Compound & Symmetry & Case & Theory & Result \\
\hline
Ni3O8 & R-3, rhombohedral & - & r²SCAN & maximum local magnetic moment 1.39 Bohr magnetons; net magnetization 0.13 T; magnitude of the spin polarisation of the Fermi-level density of states 38 %; ferromagnetic stabilization energy relative to the lowest competing magnetic order -20 meV per magnetic atom \\
NaGeSbTe3 & P3m1, trigonal & - & r2SCAN+rVV10 & V/N 29.6 A^3/atom \\
CuRbTe & P4/nmm, tetragonal & - & r2SCAN+rVV10 & theoretical band-gap energy 0.77 eV \\
Na2MgS2O8 & P-3, trigonal & - & diffusion Monte Carlo on cohesion (with LDA's fixed nodes, against r2SCAN) & DMC correction to the cohesive energy -0.07 eV per atom \\
γ-iron disilicide & - & double counting: fixed, kelvin: 600 & r2SCAN+DMFT at 600 K with a fixed double counting & smaller of the magnetic-ion shares of the valence and conduction band edge states in DMFT, taken as 0 when no gap exists or a wide band sets it 0.00 % \\
TiVN & Pmn21 & - & r²SCAN & enthalpy of formation -1.26 eV per atom \\
SnPdCa & Pnma, orthorhombic & - & r²SCAN & modulus of elasticity in shear 26 GPa; tensile modulus 70.3 GPa \\
PdCa2Si & P21/m, monoclinic & - & revTPSS & magnetic moment per atom 0.00 μB per atom \\